DFT results

Compound  Symmetry  Case  Method  Remark  Result
Al2STe2  Imm2  -  LDA  doubtful: it includes the strain energy of another functional's geometry  formation energy -0.59 eV per atom
tetragonal ordered IrGa$_{0.5}$Al$_{0.5}$  #123  -  GGA-PBEsol  -  elastic Debye temperature 300.3 K
Ti2Pd2InGa  P-6m2  -  r²SCAN  -  resistivity times mean free path, ρλ (along c) 5.101 10⁻¹⁶ Ω m²
orthorhombic InAl$_{2}$NAs$_{2}$  #44  -2.25% biaxial strain in the (100) plane, other dimensions held  BLYP  -  energy relative to the unstrained cell 12.37 meV/atom; mean in-plane stress, positive in tension -4.371 GPa